r²SCAN run on cubic Rh6Ca2B in No. 225 finished: color coordinate L* = 84, a* coordinate in CIELAB color space = 3, colour coordinate b* = 1, metric chroma C*_ab = 3